Calculated properties

Task: estimate the hybrid DFT (HSE06) result for LuNbO4 in I41/amd.
Answer: calculated band gap 5.76 eV

Task: estimate the hybrid DFT (HSE06) result for the (010) surface of Y5HfP6 in C2/m (11.7 Å film).
Answer: calculated band gap 0.00 eV

Q: What does HSE12s give for a (100)-oriented Ag₂BaSiS₂Te₂ surface in C2 (film thickness 17.8 Å) (remark: doubtful: the cells may differ in a second way, such as a distortion that only some of them made, so their differences needn't come from the stated change)?
A: The calculated band gap is 1.92 eV.

Q: What does MS-B86bl give for the (11-20) surface of PdAuIn in R-3m (4.4 Å film)?
A: The calculated band gap is 0.00 eV.

Q: What does HSE12s give for a (11-20)-oriented ZrHfCSb surface in P-3m1 (film thickness 5.1 Å)?
A: The calculated band gap is 0.00 eV.

Task: estimate the rMS-RPBEl result for the (010) surface of Ca2CoTeO6 in P21/c (11.2 Å film).
Answer: calculated band gap 0.60 eV

Task: estimate the hybrid DFT (HSE06) result for a (001)-oriented Ti₃B₃N surface in Cmcm (film thickness 6.0 Å).
Answer: calculated band gap 0.00 eV

Task: estimate the HSE12s result for a (001) thin film of PdPtMg₃ (~9 Å thick ({110} of the parent tetragonal lattice), outermost Mg replaced by Ag).
Answer: calculated band gap 0.00 eV